Calculated properties

We ran DFT (r2SCAN) on KMg$_2$ScSe$_2$S$_2$ [P$\bar{3}$m1, no. 164] and found that its total magnetic moment per atom is 0.00 μ_B/atom.
When NbSiSe [P4/nmm, no. 129] is calculated with DFT (r2SCAN), the total magnetic moment per atom is 0.00 μ_B/atom.
We ran DFT (r2SCAN) on In$_7$As$_5$S$_3$ [R3m, no. 160] and found that its total magnetic moment per atom is 0.00 μ_B/atom.
We ran hybrid DFT (HSE06) on Li$_2$SrGeS$_4$ [I$\bar{4}$2m, no. 121] and found that its total magnetic moment per atom is 0.00 μ_B/atom.
When Ta4CN3 [P-3m1] is calculated with DFT (PBEsol), the total magnetic moment per atom is 0.00 μ_B/atom.
When Y2Zn15Al2 [R-3m] is calculated with DFT (r2SCAN), the total magnetic moment per atom is 0.00 μ_B/atom.
We ran hybrid DFT (HSE06) on CdIn$_2$SnO$_6$ [R3, no. 146] and found that its total magnetic moment per atom is 0.00 μ_B/atom.
When FrPaO$_3$ [Fd$\bar{3}$m, no. 227] is calculated with DFT (r2SCAN), the total magnetic moment per atom is 0.00 μ_B/atom.
We ran DFT (r2SCAN) on orthorhombic MnAl$_6$ and found that its total magnetic moment per atom is 0.00 μ_B/atom.
We ran DFT (r2SCAN) on NiSn$_3$ [P6$_3$/m, no. 176] and found that its total magnetic moment per atom is 0.00 μ_B/atom.
When LiYZnAs$_2$ [P3m1, no. 156] is calculated with DFT (r2SCAN), the total magnetic moment per atom is 0.00 μ_B/atom.
We ran hybrid DFT (HSE06) on Th$_3$N$_4$ [I$\bar{4}$3d, no. 220] and found that its total magnetic moment per atom is 0.00 μ_B/atom.
When ThC$_2$ [I4/mmm, no. 139] is calculated with DFT (r2SCAN), the total magnetic moment per atom is 0.00 μ_B/atom.
When Mg$_2$TeBr$_2$ [R3m, no. 160] is calculated with HSE06+D3, the total magnetic moment per atom is 0.00 μ_B/atom.
When Sc$_2$Nb$_4$Zn [I4/mmm, no. 139] is calculated with DFT (PBEsol), the total magnetic moment per atom is 0.00 μ_B/atom.
We ran r2SCAN+U on NiCo2(AsO4)2 [Cmce] and found that its total magnetic moment per atom is 0.00 μ_B/atom.
When Cs$_4$Pd [Cmcm, no. 63] is calculated with r2SCAN+rVV10 (remark: the magnetic order is undecided), the total magnetic moment per atom is 0.07 μ_B/atom.
When LiAg2SbSeS3 [Pc] is calculated with DFT (r2SCAN), the total magnetic moment per atom is 0.00 μ_B/atom.
We ran r2SCAN+U on Tl$_3$MoF$_6$ [R$\bar{3}$, no. 148] (remark: the magnetic order is undecided) and found that its total magnetic moment per atom is 0.30 μ_B/atom.
We ran r2SCAN+rVV10 on CsCdP [Cmce, no. 64] and found that its total magnetic moment per atom is 0.00 μ_B/atom.
We ran r2SCAN+rVV10 on SnBi6Sb2Se [C2] and found that its total magnetic moment per atom is 0.00 μ_B/atom.
We ran DFT (r2SCAN) on LaCu$_2$P$_2$ [I4/mmm, no. 139] and found that its total magnetic moment per atom is 0.00 μ_B/atom.
We ran r2SCAN+U on Ba$_2$Sr$_4$PbFe$_4$O$_{10}$Br$_6$ [P$\bar{4}$m2, no. 115] and found that its total magnetic moment per atom is 0.00 μ_B/atom.
We ran r2SCAN+U on K$_6$AlVO$_6$ [Cm, no. 8] (remark: the magnetic order is undecided) and found that its total magnetic moment per atom is 0.14 μ_B/atom.
When CoRhAl$_6$ [P$\bar{6}$m2, no. 187] is calculated with DFT (r2SCAN), the total magnetic moment per atom is 0.00 μ_B/atom.
When In16O19F5 [P1] is calculated with r2SCAN+rVV10, the total magnetic moment per atom is 0.00 μ_B/atom.
When YHfONS [P3m1, no. 156] is calculated with DFT (r2SCAN), the total magnetic moment per atom is 0.00 μ_B/atom.
When Hg2VO3 [C2/m] is calculated with DFT (r2SCAN), the total magnetic moment per atom is 0.00 μ_B/atom.
When AgPbZrNbO$_6$ [R3, no. 146] is calculated with DFT (r2SCAN), the total magnetic moment per atom is 0.00 μ_B/atom.
We ran DFT (r2SCAN) on YMoB4 [Pbam] and found that its total magnetic moment per atom is 0.00 μ_B/atom.
When ScHfTe$_3$ [P3m1, no. 156] is calculated with DFT (r2SCAN), the total magnetic moment per atom is 0.00 μ_B/atom.
When AgAuInAlTe4 [I-4] is calculated with HSE06+D3, the total magnetic moment per atom is 0.00 μ_B/atom.